Computed values

* Ta-Mn compound Ta3Mn2 (I4/mmm): r2SCAN compression modulus 243 GPa
* praseodymium molybdenum oxide (Pr6MoO12) (R-3): HSE06 (remark: 4f levels left out) calculated electronic band gap 3.5 eV